Crystal & Symmetry & System & Theory & Remark & Result \\
\hline
palladium(II) selenide & P6$_3$/mmc, hexagonal & (11$\bar{2}$0)-oriented surface, d$_{slab}$ = 5.7 Å & DFT (PBE) & - & density of states within about 0.2 eV of the Fermi energy 0.523 states/eV per atom \\
NiPdGeSi & Pmc2$_1$, orthorhombic & (010)-oriented surface, d$_{slab}$ = 5.9 Å & DFT (PBE) & - & density of states within about 0.2 eV of the Fermi energy 0.504 states/eV per atom \\
Sn2CGe & R3m & - & DFT-LDA & - & density of states within about 0.2 eV of the Fermi energy 0.185 states/eV per atom \\
Cu2ZrP2 & P-3m1 & - & MS2 & - & density of states within about 0.2 eV of the Fermi energy 0.128 states/eV per atom \\
Bi2Te3-type In2Te3 & R-3m & sheet, 3 layers & DFT-LDA & doubtful & density of states within about 0.2 eV of the Fermi energy 0.337 states/eV per atom \\
HfTaSi2 & R-3m & (11-20) surface, 7.3 Å film & DFT (PBEsol) & - & density of states within about 0.2 eV of the Fermi energy 0.541 states/eV per atom \\
PtSeTe & P3m1, trigonal & (11$\bar{2}$0)-oriented surface, d$_{slab}$ = 9.8 Å & DFT (PBEsol) & - & density of states within about 0.2 eV of the Fermi energy 0.301 states/eV per atom \\
TiRuO4 & - & (010) film, about 13 Å thick ({110} on the underlying tetragonal axes) & WC & - & density of states within about 0.2 eV of the Fermi energy 0.541 states/eV per atom; spin polarisation of the electronic states near the Fermi level -13.08 %; maximum local spin moment 0.508 μB \\
tetragonal rutile vanadium dioxide & - & (001)-oriented surface, d$_{slab}$ = 5.7 Å & r2SCAN meta-GGA & - & density of states within about 0.2 eV of the Fermi energy 0.387 states/eV per atom; spin polarisation of the electronic states near the Fermi level 100 %; maximum local spin moment 0.901 μB \\
Hf2CN & R-3m & (11-20) surface, 4.8 Å film & r2SCAN meta-GGA & - & density of states within about 0.2 eV of the Fermi energy 0.394 states/eV per atom \\
Fe$_2$TaSc & Fm$\bar{3}$m, cubic & (110)-oriented surface, d$_{slab}$ = 8.6 Å & DFT (PBEsol) & doubtful & density of states within about 0.2 eV of the Fermi energy 1.101 states/eV per atom \\
rock-salt zirconium nitride & - & (001)-oriented surface, d$_{slab}$ = 4.6 Å & optB88-vdW & - & density of states within about 0.2 eV of the Fermi energy 0.512 states/eV per atom \\